Calculated properties

With SevenNet-0 (machine-learned potential), we obtain for a (110)-oriented surface of FeNi$_{3}$ZnAl$_{3}$ (P4mm, no. 99) (6.2 Å film) a surface energy per unit area of 1.47 J/m².
With PBE, we obtain for a (100)-oriented surface of FeSeS (Pmn2$_{1}$, no. 31) (5.2 Å film) (remark: doubtful: it includes the strain energy of another functional's geometry) a surface energy per unit area of 1.26 J/m².
With SCAN, we obtain for a (0001)-oriented surface of α-quartz GeO$_{2}$ (P3$_{2}$21, no. 154) (11.4 Å film) (remark: doubtful: it includes the strain energy of another functional's geometry) a surface energy per unit area of 0.71 J/m².
With PBEsol, we obtain for a (11$\bar{2}$0)-oriented surface of In$_{2}$GaAl$_{2}$As$_{5}$ (R3m, no. 160) (4.1 Å film) a surface energy per unit area of 0.53 J/m².